First-principles data

Within r2SCAN on HSE06 geometries, a substitutional Cd impurity at the Ga site paired with a substitutional In impurity at the Ga site in hexagonal GaN (charge +1, spin 1, about C1 symmetry) is found to have a total spin population on the Cd atoms of 0.06 electrons, a total spin population on the Ga atoms of -0.07 electrons, a total spin population on the In atoms of 0.00 electrons and a total spin population on the N atoms of 2.00 electrons. Within DD-r2SCAN, P on C's site next to Sc on Si's site in 4H-SiC (P63mc) (in its lowest form at each charge) (remark: not checked against measurements) is found to have a P_min (q = +1, E_F at VBM), lowest principal value of the elastic dipole tensor P_ij (P > 0 for expansion) of 15.7 eV, a P_2 (principal elastic dipole components ordered P_1 ≤ P_2 ≤ P_3, positive = expansive), q = +1, E_F = E_VBM of 35.2 eV and a largest principal value of the elastic dipole tensor in charge state +1 with the Fermi level at the VBM (positive for lattice expansion) of 35.9 eV. A C atom (bonded to 3 H and C; one of 4 alike) of intact adsorbed Ti(OEt)4 on hydroxylated (0001) surface of α-Al2O3 with a bridging OH density of 15.3 nm⁻² (coverage 0.73 per nm²) was studied in HSE06 ΔSCF on r2SCAN+rVV10 geometries (remark: not checked against measurements), where its core-level C 1s binding-energy shift (relative to C bonded to 3 H and C in gaseous Ti(OEt)4) equals -0.78 eV. The etch step ClF3(g) → ClF2 (on 1 O) + F (on 1 Zr) (ClF3 breaking its Cl-F bond) on clean (-111) face of ZrO2 in the monoclinic phase (1.33 nm² cell) was studied in HSE06-D3(BJ)//r2SCAN+rVV10 (remark: other bonds change too), where its theoretical band gap of the thin slab at the transition state, including surface states equals 3.87 eV. A Zn atom (bonded to 4 O; 2.36 Å from the defect) at interstitial H (charge +1; as a hydroxyl; nearest metals Zn at 2.4 Å, In at 2.6 Å, In at 2.7 Å, In at 3.0 Å and In at 3.1 Å) in a-In-Zn-O (cation ratio In:Zn = 5:1) was studied in LAK on r2SCAN geometries (remark: such values missed their lab check; a learned potential made the glass), where its ⁶⁷Zn quadrupolar coupling constant C_Q equals -15.5 MHz. The etch step CHF3(g) → CHF2 (on 1 As) + F (on 1 In) (CHF3 breaking its C-F bond) on bare InAs(110) (1.57 nm² cell) was studied in HSE06-D3(BJ)//r2SCAN+rVV10 (remark: its k-points omit Γ, so the gap may be too wide), where its theoretical E_g of the thin slab before reaction, surface states included equals 1.99 eV, its highest occupied orbital energy of the initial slab on the absolute vacuum scale equals -5.54 eV, its lowest unoccupied orbital energy of the initial slab on the absolute vacuum scale equals -3.55 eV, its theoretical band gap of the thin slab at the transition state, including surface states equals 2.00 eV and its theoretical thin-slab energy gap with the products still on the surface, taking surface states into account equals 2.01 eV. Within LC-ωPBE-D3(BJ)/SMD//B3LYP-D4, the aqueous cleavage of the Si-O bond of Si(OH)3-OH by water (helped by H2SO4) (3 further explicit waters, etchant at 1 mol/L, its parts already together, associative path) (remark: this method missed its lab check; in ωB97M-V/SMD it lies below a neighboring minimum, so is no barrier from that side) is found to have a G(TS1) − G(separated reactants) for Si–O bond formation with H transfer at 25 °C of 54.9 kJ mol⁻¹ and a free energy of the hydrogen-transfer transition state TS2 with respect to the isolated reactants at 25 °C of 54.5 kJ mol⁻¹. Within optB88-vdW//rev-vdW-DF2, cleavage of RuF5* into RuF4* and F* on CsCl-structured RuSi(110) with Ru/Si termination and 10.3 preadsorbed F per nm² (0.97 nm² cell) (remark: the same calculation in rev-vdW-DF2 missed its lab check on clean surfaces' barriers; the layer has a lower arrangement that the search missed; the surface itself rearranges; counts from the reactant's rearranged layer; the top may be too high, as its layer is in a higher form than the reactant's; the search may have missed a lower arrangement of the layer; may include a further rebuilding of the surface; the layer is metastable; no saddle was found on the path) is found to have an E_top − E_top(clean surface) for the proposed reaction path, both vs. gas phase of 0.01 eV. A Si substitutional paired with a Si substitutional in diamond-cubic Ge (No. 227) (at the measured lattice, charge 0, D3d symmetry) was studied in GGA-PBEsol, where its Si–Si bond length at the defect (64-site supercell, single k-point) equals 2.372 Å. subsurface interstitial O under the W(100) surface (1.2 O atoms/nm², most stable site up to 2.15 Å deep) was studied in rev-vdW-DF2 (remark: this method missed its lab check on pure metals), where its absorption energy (μ_O = E(H2O) − E(H2), gas-phase references, exothermic negative) equals 2.16 eV and its ΔE relative to on-surface O equals 3.96 eV. the P21/c monoclinic phase of ZrO2 with Y dopants on 6.25% of cation sites and V co-dopants on 6.25% (stress-free, one quasi-random Zr28Y2V2O64 cell) was studied in r²SCAN, where its ⟨ε^S⟩, static relative permittivity equals 21.9, its smallest eigenvalue of the static ε_r tensor at zero strain change equals 17.0, its intermediate principal value of the clamped static dielectric tensor equals 23.0 and its greatest principal value of the static relative permittivity tensor at zero strain change equals 25.6. Al_Zr near the a-ZrO2/a-Al2O3 interface (4.7 Å into the amorphous ZrO2 from interface 1, at a site bonded to 6 O, Fermi level at the VBM of amorphous ZrO2, against fcc Al and hcp Zr) was studied in HISS (remark: one site in one model; not converged with the cell's size; a hybrid's energy for a metal is a doubtful reference; not checked against measurements), where its formation energy for a defect charge of +1 equals 2.87 eV. An O atom (bonded to 3 Hf at 2.05 to 2.14 Å; 5.1 Å from the defect's centre; 5.8 Å into the amorphous HfO2 from the other interface) at an O vacancy (charge 0; 5.1 Å into the amorphous HfO2 from the interface) in a stack of a-HfO2 on a-Al2O3 was studied in HSE06 ΔSCF (remark: atoms' shifts narrowly missed their lab check; one small model of the interface), where its O 1s CLS vs. the same atom with the defect absent equals -0.04 eV. Within harmonic transition-state theory on r2SCAN+rVV10//rev-vdW-DF2, TaF* dissociation to Ta* + F* on Si-terminated TaSi2(10-12) at a preadsorbed Cl density of 3.9 nm⁻² (1.53 nm² cell) (remark: the same calculation in rev-vdW-DF2 missed its lab check on clean surfaces' barriers; an adsorbed state may be short-lived) is found to have a log10 of the reverse rate constant in s⁻¹ at 300 °C, per site at unit coverages of 12.0. The Pd interstitial in cubic O3Y2 (in the lowest form on its migration path) was studied in r²SCAN (remark: not checked against measurements), where its relaxation volume ΔV_rel of the +2 charge state, Fermi energy at the valence band edge equals 10.1 Å³ and its defect relaxation volume in charge state +2 at E_F = E_CBM equals 18.8 Å³. Mg and V co-doped wurtzite AlN (8.33% and 4.17% of cation sites, respectively) (stress-free, one quasi-random Al42Mg4V2N48 cell, uniform polarization reversal through the layered hexagonal structure) was studied in GGA-PBEsol (remark: not checked against measurements), where its polarization reversal barrier equals 147.8 meV per formula unit, its reaction energy of polarization switching, E_final − E_initial, without dopant rearrangement equals 4.3 meV per formula unit and its c-axis spontaneous polarization, half the polarization change on switching equals 130.4 μC/cm2. Within r²SCAN, a substitutional Ge impurity at the Ti site in titanium aluminum carbide (Ti2AlC) (No. 194) (remark: not checked against measurements) is found to have a heat of solution of germanium (references: bulk Ge and bulk Ti) of 3.96 eV. a tetragonal P4mm PbZr0.5Ti0.5O3(001) ferroelectric capacitor with Pd(001) electrodes under short-circuit boundary conditions (16 cation planes thick, ending in (Zr,Ti)O2 below and PbO above, ordered alloy, fcc Pd strained to fit the film, single domain) was studied in PBEsol on r2SCAN+rVV10 geometries (remark: not checked against measurements; an interface reacted), where its energy of the up-polarized state relative to the down-polarized state equals -1.02 J m⁻². Within DD-r2SCAN, a substitutional Au impurity at the Ga site in cubic AsGa (net spin 3 μB at charge +1 and 2 μB at charge 0) (remark: the spin is unsure; such values missed their lab check) is found to have a ΔE_rel at q = +1, initial geometry q = 0 of 0.12 eV, an electron–phonon coupling strength (Huang–Rhys factor) in charge state +1, from the geometry of charge state 0 of 11, an energy of the effective phonon mode at charge +1, 1D configuration coordinate for the +1/0 transition of 11 meV, a ΔE_rel at q = 0, initial geometry q = +1 of 0.13 eV, an electron–phonon coupling strength (Huang–Rhys factor) in charge state 0, from the geometry of charge state +1 of 11 and an energy of the effective phonon mode at charge 0, 1D configuration coordinate for the +1/0 transition of 11 meV. A Ga atom (bonded to 5 O at 1.87 to 1.98 Å) in a-Ga-Zn-O (cation ratio Ga:Zn = 5:1) (defect-free, quenched sample 7) was studied in HSE06 on r2SCAN geometries (remark: such values missed their lab check; a learned potential made the glass), where its ⁷¹Ga QCC (C_Q) equals 14.4 MHz. Within PBEsol ΔSCF on r2SCAN+rVV10 geometries, a C atom (in C14H17Ru; bonded to H, 2 C and Ru, and to Ta of the surface) of reacted Ru(EtCp)2 (split into C14H17Ru (on Ta) and H (on Ta)) on clean Ta(110) (coverage 0.81 per nm²) (remark: its lab check passed, but had no case like this; other products may be lower) is found to have a C 1s binding energy (referenced to the Fermi level, calibrated to one measured line) of 284.81 eV. A Ga atom (bonded to 5 O at 1.90 to 1.93 Å) in amorphous Ga2O3 (defect-free, quenched sample 7) was studied in r²SCAN (remark: such values missed their lab check; a learned potential made the glass), where its ⁷¹Ga QCC (C_Q) equals -15.6 MHz and its EFG tensor asymmetry equals 0.34. Within ωB97M-V/SMD//B3LYP-D4, Si–N bond cleavage by H3PO4 together with H3O⁺ in the silicon nitride cluster model Si(NHSiH3)3-NH2 in aqueous solution (3 further explicit waters, etchant at 1 mol/L, its parts already together, associative path) (remark: this method missed its lab check) is found to have a product complex (PC) electronic energy relative to infinitely separated reactants of -164.1 kJ mol⁻¹. A substitutional Hf impurity at the Si site paired with a substitutional N impurity at the O site in quartz (O2Si) (No. 154) (charge +2, spin 1/2, about C1 symmetry, nucleus: Si with 4 O at 1.58 to 1.74 Å, 2.74 Å from the atom with the most spin) was studied in r2SCAN on HSE06 geometries, where its spin-up minus spin-down electron count in the atom's Voronoi cell equals 0.003 electrons. Within DD-r2SCAN, Ga on Sn's site next to Nb on Sn's site in rutile SnO2 (P42/mnm) (in its lowest form at each charge) (remark: not checked against measurements) is found to have a relaxation volume ΔV_rel of the +1 charge state, Fermi energy at the valence band edge of -4.8 Å³ and a defect relaxation volume in charge state +1 at E_F = E_CBM of 3.8 Å³. An O atom (of a hydroxyl; neighbours Ga at 2.21 Å (which has 5 O), In at 2.22 Å (5 O), In at 2.32 Å (5 O); H at 0.979 Å; 0.98 Å from the defect) at an O vacancy holding two H (charge +2; as one H on metal and a hydroxyl; the missing O was bonded to 3 In; nearest metals In at 2.1 Å, In at 2.1 Å, In at 2.2 Å, In at 3.0 Å and In at 3.5 Å) in amorphous In-Ga-Zn oxide (In:Ga:Zn = 4:1:1) was studied in HSE06 ΔSCF on r2SCAN geometries (remark: a learned potential made the glass; the structure isn't a minimum in HSE06; without the cell's charged background, about 0.2 eV higher per unit of positive charge), where its XPS chemical shift ΔE_b of the O 1s level relative to its mean in the defect-free film equals 2.05 eV. Within rev-vdW-DF2//r2SCAN+rVV10, the reaction Ni* + F* + H2(g) → NiH* + HF(g) at a top Ni atom (originally bonded to 5 F) on NiF2(110) (1.20 nm² cell) (remark: not checked against measurements; its electronic state is in doubt) is found to have a reaction energy of ligand uptake of 0.54 eV. A Ge atom (bonded to 1 N at 1.92 Å and 3 Ge at 2.47 to 2.58 Å; bonded to the added N; 1.8 Å into the Ge from the interface) at a Ge dangling bond (backed by three Ge) with N in place of the Ge (charge -1; spin moment 1 μB; 1.2 Å into the Ge from the interface) in a stack of Al2O3 layer on the (001) surface of germanium was studied in r2SCAN ΔSCF on HSE06 geometries (remark: atoms' shifts narrowly missed their lab check; one small model of the interface; the mean of any spin-split line), where its Ge 2p CLS vs. the same atom with the defect absent equals -0.03 eV. the gas-phase reaction Ru(Me-amd)3 + H2O → Ru(OH)(Me-amd)2 + HMe-amd (Me-amd: N,N'-dimethylacetamidinato) was studied in ωB97M-V//PBE0-D3(BJ) (remark: not checked against measurements), where its reaction free energy at 500 K and 1 bar equals 63 kJ mol⁻¹ and its reaction free energy at 700 K and 1 bar equals 47 kJ mol⁻¹. aqueous-phase [Fe(C7H5O2)(H2O)5]2+ (octahedral, sextet, ligand bound by 1 carboxyl O; ligand, in any protonation state: benzoate) was studied in B3LYP-D4/C-PCM with 12 explicit outer waters, where its mean iron–carboxyl oxygen bond length equals 1.961 Å, its mean Fe–O(aqua) distance equals 2.052 Å, its count of donated hydrogen bonds to outer-sphere water equals 9 and its number of H-bonds accepted by the solute from the outer waters equals 1. The metal atom (of those within 4 Å) whose 1s level changes most at interstitial H (charge +1) in a-In-Ga-O (cation ratio In:Ga = 1:1) was studied in LAK ΔSCF on r2SCAN geometries (remark: not checked against measurements; a learned potential made the glass; without the cell's charged background, about 0.2 eV higher per unit of positive charge; some sites include a lasting rearrangement of the glass), where its In 3d binding energy minus its mean value in the defect-free film (minimum over 19 In sites) equals -0.33 eV, its XPS binding-energy shift of In 3d from the indium average in the defect-free film (highest value among 19 sites where the probed atom is In) equals 0.77 eV, its avg. ΔBE(In 3d) (13 sites bonded to 5 O, vs. mean In BE of the defect-free film) equals 0.38 eV and its avg. ΔBE(In 3d) (5 sites bonded to 6 O, vs. mean In BE of the defect-free film) equals 0.14 eV. hydrolysis of the Si–O bond in SiF3-OAl(OH)2(H2O) (aluminum silicate cluster model) by water in aqueous solution (3 further explicit waters, in pure water, associative path) was studied in PBE0-D3(BJ)/SMD//B3LYP-D4 (remark: this method missed its lab check; includes the metal's uptake of water; the metal may hold too few waters; forms with a further bridge, which can be much lower, were left out), where its G_rel of the product complex (25 °C, reference: infinitely separated reactants) equals 14.6 kJ mol⁻¹.